Simulation summary

According to PBEsol with spin–orbit coupling + Landauer transport, the Σ41 (540)[001] symmetric tilt grain boundary in fcc Ir (remark: the same calculation in r2SCAN missed its lab check) has a resistance-area product of 0.339 fΩ m², a mean electron reflectivity of 39.6 % and a G/A (Landauer) of 1.168 ×10¹⁵ S/m².

At the LAK on r2SCAN geometries level, an In atom (bonded to 5 O; to 6 O without the defect; 2.52 Å from the defect) at an O vacancy (charge +2; the missing O was bonded to 1 In, 2 Ga and 1 Zn; nearest metals Ga at 2.1 Å, Ga at 2.2 Å, In at 2.5 Å, Zn at 2.8 Å and Ga at 3.7 Å) in reduced-density amorphous InGaZnO4 (ρ = 5.53 g cm⁻³) (remark: such values missed their lab check, which had only other elements; a learned potential made the glass) shows a ¹¹⁵In quadrupolar coupling constant C_Q of 307 MHz.

At the r2SCAN level, Si in Fd-3m (in compression along [100], other stresses relaxed) shows a strain perpendicular to both the compression axis and [010] at 24% axial shortening of 9.2 % and a strain perpendicular to both the compression axis and [010] at 26% axial shortening of 10.1 %.

At the r2SCAN-D4//ωB97X-D3(BJ) level, the gas-phase dissociative ionization e⁻ + GaCpCl2 → GaCpCl + Cl⁺ + 2 e⁻ (remark: not checked against measurements) shows a thermodynamic energy threshold E_thr at 0 K of 17.16 eV.

According to optB88-vdW//r2SCAN+rVV10, the reaction Mo(NtBu)2(NMe2)2 → Mo(NtBu)2(NMe2)* + NMe2* (Mo(NtBu)2(NMe2)2 = bis(tert-butylimido)bis(dimethylamido)molybdenum) at a full inhibitor layer of trimethoxy(propyl)silane (bound by Si(nPr)(OMe)3 → SiC5H13O2* + CH2O* + ½ H2; 2.0 per nm²), less one molecule per cell, on clean Mo(110) surface (lateral cell area: 1.54 nm²) (remark: not checked against measurements; the inhibitors move aside, over an unknown barrier) has a reaction energy to the adsorbed products, relative to the separated reactants of -1.50 eV.

According to HSE06 ΔSCF on r2SCAN+rVV10 geometries, a Si atom (in C3H8Si; bonded to 3 C, and to N of the surface) of reacted SiMe3Cl (split into C3H8Si (on N and Si), H (on N) and Cl (on Si)) on clean β-Si3N4(0001) surface (surface coverage 0.67 nm⁻²) (remark: not checked against measurements; the surface is metastable, as it has a lower form; other products may be lower) has a Si 2p3/2 CLS (ref.: Si bonded to 3 C and 1 Cl in gas-phase TMSCl) of -0.82 eV.

According to ωB97M-V//ωB97X-D3(BJ), the gas-phase silylation Pt(MeCp)(CH3)3 + SiH4 → Pt(MeCp)(SiH3)(CH3)2 + CH4 (remark: not checked against measurements) has a reaction enthalpy ΔH_r (298 K) of -124.3 kJ/mol, a Gibbs free energy change for the reaction at 100 °C and 1 bar of -119.6 kJ/mol, a Gibbs free energy change for the reaction at 200 °C and 1 bar of -118.4 kJ/mol, a Gibbs free energy change for the reaction at 300 °C and 1 bar of -117.2 kJ/mol and a Gibbs free energy change for the reaction at 400 °C and 1 bar of -115.9 kJ/mol.

According to r2SCAN+rVV10, an O atom (in C4H11O3Si; bonded to C and Si; accepting an H bond from O) of the adsorbed product of the step O-Si(OEt)3* + H2O → O-Si(OH)(OEt)2* + EtOH (earlier: Si(OEt)4 binds at O-H and loses OEt as EtOH) on a-SiO2 (4.1 OH/nm²) (surface coverage 0.69 nm⁻²) (remark: one small patch, and a learned potential made the glass; the surface is metastable, as it has a lower form; the product may have lower forms) has an O–C bond length of 1.45 Å, an O–Si bond length of 1.64 Å, a H···acceptor distance of the hydrogen bond accepted from O of 1.68 Å and a height above the topmost non-hydrogen atom of the adsorbate-free surface of 0.2 Å.

According to r2SCAN-D4//ωB97X-D3(BJ), the gas-phase ion-pair formation e⁻ + GaBr3(C2H4) → GaBr2(C2H4)⁺ + Br⁻ + e⁻ (remark: not checked against measurements) has a thermodynamic energy threshold E_thr at 0 K of 7.16 eV.

According to r2SCAN+rVV10, tetragonal (P42/nmc) HfO2 with Si on 6.25% of the cation sites (clamped to the polar phase's (111) plane at 0% biaxial strain, in its own lowest orientation, one quasi-random Hf30Si2O64 cell) (remark: the tetragonal cell is distorted, and is tetragonal only on average) has a density of 10.034 g/cm³ and an effective polar optical phonon frequency of 125 cm⁻¹.

According to PBEsol, a supported Ni_2 cluster on bare α-Al2O3(0001) (minimum-energy configuration found, non-reacted with the surface) (remark: the same calculation in r2SCAN+rVV10 missed its lab check; the flat form isn't level) has a cluster binding energy per atom vs. separated adatoms on the surface (positive = bound) of 1.05 eV, a ΔE for detaching one adatom to infinite separation on the surface of 2.10 eV, an excess energy per atom relative to the bulk metal of 2.43 eV and a binding energy per atom relative to free atoms (positive = bound) of 3.03 eV.

According to transition-state theory on r2SCAN+rVV10, the reaction Ru(cymene)(chd) → C16H21Ru* + H* (by C-H scission; Ru(cymene)(chd) = (1,3-cyclohexadiene)(p-cymene)ruthenium) at a full inhibitor layer of acetic acid (bound by AcOH → C2H3O2* + ½ H2; 7.6 per nm²), less one molecule per cell, on clean Ru(0001) surface (cell footprint 1.57 nm², gas pressure set to 10 Pa) (remark: not checked against measurements; with estimated vibrations) has an Arrhenius activation energy E_a with the adsorbed state as initial state, T = 250 °C of 1.23 eV, a base-10 logarithm of the Arrhenius A factor for reaction from the adsorbed precursor state in s⁻¹ at 250 °C of 12.3, a log10[k(250 °C)/s⁻¹] for the adsorbed precursor state reacting of 0.4, a log10 of the rate constant of the reverse reaction in s⁻¹ at 250 °C of 8.9 and a log10 of the reactive sticking probability at 250 °C of -14.1.

At the transition-state theory on rev-vdW-DF2//r2SCAN+rVV10 level, tricarbonyl(2,3-dimethylbutadiene)ruthenium adsorbed on m-ZrO2(-111) hydroxylated with 4.5 bridging OH nm⁻² (lateral cell area: 1.33 nm²) (remark: not checked against measurements) shows an Arrhenius E_des for intact molecular desorption at 250 °C of 0.63 eV, a common logarithm of k_des in s⁻¹ for the molecularly adsorbed species leaving intact at 150 °C of 10.4, a common logarithm of k_des in s⁻¹ for the molecularly adsorbed species leaving intact at 250 °C of 11.9 and a common logarithm of k_des in s⁻¹ for the molecularly adsorbed species leaving intact at 350 °C of 12.9.

At the RPBE//rev-vdW-DF2 level, WOI4* → WOI3* + I* on W(110) (remark: a reactant or product has no intact minimum) shows an E_TS relative to the gas-phase reactant of -4.74 eV.

At the optB88-vdW//r2SCAN+rVV10 level, RuO4 adsorbed on a full inhibitor layer of pivalic acid (bound by tBuCOOH → C5H9O2* + ½ H2; 3.9 per nm²) on clean TiN(100) (lateral cell area: 1.78 nm²) (remark: not checked against measurements; its electronic state is in doubt; the adsorbed precursor is ionized, so this holds only at about one per cell; the reference layer relaxed to a lower form) shows a molecular E_ads, negative for exothermic adsorption of -1.06 eV.

According to RPBE//rev-vdW-DF2, the reaction N2H4* → NH2NH* + H* on Rh(211) (remark: not checked against measurements) has a reaction energy for separately adsorbed reactants and products of -0.22 eV.

At the LAK on r2SCAN geometries level, a Zn atom (bonded to 4 O; 3.79 Å from the defect) at an O vacancy (charge +2; the missing O was bonded to 1 In and 2 Ga; nearest metals In at 2.2 Å, Ga at 3.0 Å, Ga at 3.0 Å, Zn at 3.1 Å and Ga at 3.4 Å) in amorphous mixed oxide of indium, gallium and zinc in the atomic proportions 1:1:2 (remark: such values missed their lab check; a learned potential made the glass) shows a ⁶⁷Zn quadrupolar coupling constant C_Q of -24.9 MHz.

According to PBEsol, diffusion of the pair of substitutional S and a vacancy on Ni sites along the Σ3 (111)[1-10] symmetric tilt grain boundary in CsCl-type NiAl (remark: not checked against measurements; a lower path may exist) has an activation energy for migration along [1-10] of 2.18 eV, an activation energy for migration along [11-2] of 2.18 eV, an excess migration barrier over bulk for the easiest direction of -0.51 eV and a migration barrier in the easiest direction minus the bulk's, plus the segregation energy of -2.15 eV.

At the r2SCAN level, an In atom (bonded to 6 O; 2.66 Å from the defect) at interstitial H (charge -1; as H on metal; nearest metals Ga at 1.7 Å, Ga at 1.8 Å, In at 2.7 Å, Zn at 3.0 Å and Ga at 3.3 Å) in amorphous mixed oxide of indium, gallium and zinc in the atomic proportions 2:1:2 (remark: such values missed their lab check, which had only other elements; a learned potential made the glass; usually not the lowest form at this charge) shows a ¹¹⁵In quadrupolar coupling constant C_Q of 171 MHz and an EFG asymmetry parameter η of 0.18.

According to HSE06-D3(BJ) on r2SCAN+rVV10 geometries, one Ne atom on free-standing monolayer h-BN with a four-atom hole (one N and its three neighbours) whose 6 rim atoms are replaced by O (transition-state structure for through-plane transport) has a calculated HOMO–LUMO gap at the Γ point in a periodic sheet of 68 atoms of 5.85 eV.

At the B3LYP-D4/C-PCM with no outer waters level, [Fe(C3H4N2)(OH)(H2O)4]²⁺(aq) (octahedral, sextet, ligand bound by 1 ring N, protonated at ring N; ligand, in any protonation state: imidazole) shows an O–H bond length for the most positively charged H of 0.972 Å, a vibrational zero-point energy of 484.2 kJ/mol and a number of atoms directly bonded to the iron atom of 6.

According to HSE06 on r2SCAN+rVV10 geometries, Sc-doped monoclinic HfO2 (P21/c) with Sc on 12.5% of cation sites and charge-compensating vacancies on 3.12% of O sites (ε_xx = ε_yy = +2% referred to the polar phase's (001) plane, this phase's own lowest-energy orientation, one SQS realization, Hf28Sc4O62) (remark: not checked against measurements) has a calculated band gap (counting any defect levels) of 5.07 eV.

According to HSE06, polar orthorhombic (Pca21) ZrO2 with Ba on 6.25% of the cation sites and W on 6.25% of the cation sites (stress-free, one quasi-random Zr28Ba2W2O64 cell, single domain, axis 1 the long one and 3 along the polarization as counted from fluorite) (remark: not checked against measurements; the polar phase is strongly distorted; functionals disagree widely) has an e33 of -3.21 C/m2.

According to r2SCAN+rVV10, ZrO2 in the monoclinic P21/c structure with 3.12% O-site vacancies, uncompensated (in its most stable orientation for a coherent match to the (111) plane of the polar polymorph under 0% biaxial strain, Zr32O62 supercell) (remark: the monoclinic phase is strongly distorted) has a volume per cation site of 35.32 Å^3 and a (σ_xx + σ_yy)/2 with z along the plane normal, tensile positive of 3.4 GPa.